At the PBEsol level, PbZnTe2 [I-42d] shows a formation energy of -0.21 eV per atom.
According to PET-OMat-S (machine-learned potential), HgGa4As4S [R3m] (-1.2% isotropic strain within the (10-10) plane) has a volume of 24.0 Å³ per atom.
According to DD-PBE0, CsRbH2Cl4 [I422] has a calculated band gap of 8.56 eV.
At the PBEsol level, MoPt2 [P6/mmm] shows a calculated band gap of 0.00 eV.
According to r2SCAN, Cu3SF8 [C222] has a density of 3.819 g/cm³, a mean distance to the nearest neighbour of 1.921 Å, a lattice constant a of 5.228 Å, a lattice constant b of 10.01 Å, a lattice constant c of 6.228 Å and a mean distance from the S site to its 6 nearest neighbours of 1.876 Å.
According to PBEsol+SOC, Fe2PdB2 [P4/mbm] has a density of states within about 0.2 eV of the Fermi level of 0.726 states/eV per atom, a largest spin moment on one atom of 1.796 μB and a largest orbital moment on one atom, in size of 0.032 μB.
At the PET-OMAD-S (machine-learned potential) level, Cd7Se5Te2 [R3m] shows a shear modulus (Hill average) of 14.01 GPa, a Young's modulus (Hill average) of 38.25 GPa, an elastic constant C11 of 70.64 GPa, an elastic constant C12 of 37.65 GPa, an elastic constant C13 of 33.47 GPa and an elastic constant C33 of 75.37 GPa.
At the r2SCAN level, Cs4HClBr2 [P2/m] shows a volume of 43.9 Å³ per atom.